Computed values

Within HISS, an interfacial Si dangling bond (O₂Si back-bonds) at the Si(110)/SiO2 interface (1.4 Å into the amorphous SiO2 from interface 1, total charge 0, reaction: Si• + H2O → Si-OH + H) (remark: one path at one site in one model; the released atom ends up bonded, not free; an end point may not be fully relaxed; more than one step, with one saddle converged; not checked against measurements) is found to have an ETS relative to neutral DB + H2O(g) of 0.48 eV. Within scalar-relativistic ωB97M-V, the S–W pair (neutral atoms, isolated) (lowest-energy electronic solution found, vs. two non-interacting atoms) (remark: not checked against measurements) is found to have a potential energy of interaction with the atoms 0.25 Å apart of 10915.9 eV, a potential energy of interaction with the atoms 0.3 Å apart of 6951.7 eV, a potential energy of interaction with the atoms 0.35 Å apart of 4649.0 eV, a potential energy of interaction with the atoms 0.4 Å apart of 3223.2 eV, a potential energy of interaction with the atoms 0.45 Å apart of 2275.6 eV and a potential energy of interaction with the atoms 0.5 Å apart of 1631.8 eV.